SrBeF4 (Fddd) by r2SCAN+rVV10 => magnetization M 0.00 μB/atom
Lu3InO6 (Cmc21) by r2SCAN => magnetization M 0.00 μB/atom
Ti2Mn2CuAl (C2/m) by r2SCAN => magnetization M 0.62 μB/atom
tetragonal ordered K<sub>0.5</sub>Na<sub>0.5</sub>InTe<sub>2</sub> (I422, No. 97) by r2SCAN => magnetization M 0.00 μB/atom
Li11Co7Mn2O20 (P-1) by r2SCAN+U => magnetization M 0.00 μB/atom
Be2(BO3)(HF2) (R32) by HSE06 => magnetization M 0.00 μB/atom
monoclinic Sr<sub>4</sub>Fe<sub>4</sub>O<sub>11</sub> (C2/m, No. 12) by r2SCAN+U => magnetization M 0.00 μB/atom
hexagonal strontium manganese trioxide (P6<sub>3</sub>/mmc, No. 194) by r2SCAN+U => magnetization M 0.00 μB/atom
rhombohedral SrLaFeO<sub>3</sub> (R-3m, No. 166) by r2SCAN+U => magnetization M 0.00 μB/atom
monoclinic calcium ferrate(IV) by HSE06 => magnetization M 0.00 μB/atom
K2TiP2 (Ibam) by PBE => magnetization M 0.00 μB/atom
orthorhombic sodium niobium oxide (Pnma, No. 62) by PBE => magnetization M 0.00 μB/atom